{"compound": "platinum adatom on silver (100)", "method": "r²SCAN+rVV10", "energy change on exchange with a surface atom [eV]": -0.698}
{"compound": "silver adatom on iridium (110)", "method": "DFT (PBEsol)", "energy change on exchange with a surface atom [eV]": 0.813}
{"compound": "a single In adatom on W(100)", "method": "r²SCAN+rVV10", "remark": "the slab's magnetism may be an artefact", "energy change on exchange with a surface atom [eV]": 0.866}
{"compound": "isolated Ru adatom on Cu(111) with 25% Cr in the top layer", "method": "DFT (PBEsol)", "remark": "the program warned about an electronic state; functionals disagree on its spin; the added element's arrangement is assumed", "energy change on exchange with a surface atom [eV]": -0.781}
{"compound": "bismuth adatom on molybdenum (211)", "method": "r²SCAN+rVV10", "remark": "the slab's magnetism may be an artefact", "energy change on exchange with a surface atom [eV]": 1.640}
{"compound": "a single Co adatom on Al(111) with Bi in a quarter of its top layer", "method": "r²SCAN+rVV10", "remark": "the adatom is metastable, as it's lower once it enters or rearranges the surface; the adatom is partly embedded, or the surface buckles under it; the added element's arrangement is assumed", "energy change on exchange with a surface atom [eV]": -0.657}
{"compound": "single Co adatom on 1.5% biaxially tensile-strained Ti(0001)", "method": "DFT (PBEsol)", "remark": "the adatom is metastable, as it's lower once it enters or rearranges the surface; functionals disagree on its spin", "energy change on exchange with a surface atom [eV]": -0.220}